compound, system, functional, remark, result
amorphous SiO2 with 4.1 OH per nm², "reaction C3H9OSi* + H* → C3H10OSi at a full inhibitor layer of hexamethyldisilazane (bound by SiMe3(NHSiMe3) + H* → SiC3H9* + SiC3H11N; 2.8 per nm²), 1.45 nm² cell", transition-state theory on HSE06-D3(BJ)//r²SCAN+rVV10, r2SCAN+rVV10 missed its lab check on layers' densities and losses; a lower path may exist; an unconfirmed saddle; one patch of a glass that a learned potential made; the slab has a lower form; with estimated vibrations, Arrhenius activation energy in the forward direction at 250 °C 1.63 eV; log10 k_fwd (k_fwd in s⁻¹) at 250 °C -2.2; log10 of the reverse rate constant in s⁻¹ at 250 °C 11.2
amorphous Al2O3 with 7.2 OH per nm², "reaction C5H9O2* + H* → tBuCOOH at a full inhibitor layer of pivalic acid (bound by tBuCOOH + OH* → C5H9O2* + H2O; 3.6 per nm²), 1.11 nm² cell", transition-state theory on r²SCAN+rVV10, this method missed its lab check on layers' densities and losses; one patch of a glass that a learned potential made; the slab has a lower form, Arrhenius activation energy in the forward direction at 250 °C 0.89 eV; log10 of the forward-reaction A-factor (in 1/s) at 250 °C 13.5; log10 k_fwd (k_fwd in s⁻¹) at 250 °C 5.0; log10 of the reverse rate constant in s⁻¹ at 250 °C 9.4; kB T² d ln k_des/dT for the gaseous product at 250 °C 1.03 eV; log10 of the frequency factor for desorption of the gaseous product in s⁻¹ at 250 °C 18.2
amorphous HfO2 with 6.7 OH/nm², "reaction C3H9OSi* + H* → C3H10OSi at a full inhibitor layer of hexamethyldisilazane (bound by SiMe3(NHSiMe3) + H* → SiC3H9* + SiC3H11N; 2.5 per nm²), 1.19 nm² supercell", transition-state theory on rev-vdW-DF2//r²SCAN+rVV10, r2SCAN+rVV10 missed its lab check on layers' densities and losses; one patch of a glass that a learned potential made, "Arrhenius activation energy in the forward direction at 250 °C 0.64 eV; log10 k_fwd (k_fwd in s⁻¹) at 250 °C 6.3; kB T² d ln k_des/dT for the gaseous product at 250 °C 1.22 eV; lg(k_des/s⁻¹) for gaseous product desorption, T = 250 °C 6.7"
amorphous Si3N4 with 4.3 NH2 and 4.3 NH per nm², "reaction C6H5S* + H* → PhSH at a full inhibitor layer of benzenethiol (bound by PhSH + NH2* → C6H5S* + NH3; 3.4 per nm²), 1.16 nm² cell", transition-state theory on HSE06-D3(BJ)//r²SCAN+rVV10, "r2SCAN+rVV10 missed its lab check on layers' densities and losses; from a constrained structure, not a true saddle; its edge-sharing tetrahedra may be unusually reactive; one patch of a glass that a learned potential made; the slab has a lower form; with estimated vibrations", Arrhenius activation energy in the forward direction at 250 °C 3.10 eV; log10 k_fwd (k_fwd in s⁻¹) at 250 °C -16.4; log10 of the reverse rate constant in s⁻¹ at 250 °C 11.3